Simulation summary

rev-vdW-DF2 predicts that Ag2SnCl6 (space group R-3) has a mean electron mass of 0.53 electron masses.
rVV10 predicts that gallium oxybromide (GaOBr) (space group No. 59) has a mean electron mass of 0.23 electron masses.
DFT-PBEsol predicts that Pb2Cd2SSe3 (space group No. 156) has a mean electron mass of 0.35 electron masses.
In experiments on unstrained CdSnP2 (chalcopyrite, I-42d), the electron mass is 0.036 m_e (300 K). AK13 predicts that chalcopyrite cadmium tin phosphide (under +3.6% shear between [110] and [001]) has a mean electron mass of 0.14 electron masses.
WC predicts that SnHgZn2S4 (space group No. 121) (-3% equibiaxial strain in (001), other strain components zero) has a mean electron mass of 0.49 electron masses.
DFT-HSE06 gives chalcopyrite copper aluminum ditelluride (uniaxially strained by -2.25% along [001]) a mean electron mass of 0.14 electron masses.
DFT-PBEsol gives Mg6SSe2Te3 (space group No. 6) a mean electron mass of 0.20 electron masses.
HLE17 gives C6H7NO3 (space group No. 11) a mean electron mass of 3.22 electron masses.
DFT (LDA) gives C4H6N2Te2Ge (space group No. 59) a mean electron mass of 1.23 electron masses.
r2SCAN+D3(BJ) predicts that tetragonal calcium titanate (uniaxially strained by +0.75% along [110]) (remark: doubtful) has a mean electron mass of 0.83 electron masses.
r2SCAN+rVV10 predicts that SrPb2Br6 (space group No. 166) (with the lattice vectors of CaPb2Br6) has a mean electron mass of 0.43 electron masses.
r2SCAN+D3(BJ) gives C9H5N (space group P-1) (+0.75% biaxial strain in the (001) plane) a mean electron mass of 2.04 electron masses.